Simulation summary

* BaSb2 (space group P2_1/m), holes: r2SCAN with spin–orbit coupling (remark: The undoped crystal's own electrons and holes change the coefficient by 10 μV/K or more up to 10²⁰ per cm³ at 300 K, up to 10²⁰ at 600 K and up to 10²⁰ at 900 K, and the second set's often at heavier doping and lower temperature too. Those values, of which some even have their sign reversed, hang on the overlap, and on giving electrons and holes the same relaxation time. r2SCAN can close a real gap. HSE06 gives these bands no gap) thermopower S with 1e+18 carriers/cm³ at 600 K -26 uV/K, thermopower S with 1e+19 carriers/cm³ at 600 K -22 uV/K, thermopower S with 1e+20 carriers/cm³ at 600 K 21 uV/K, thermopower S with 1e+21 carriers/cm³ at 600 K 29 uV/K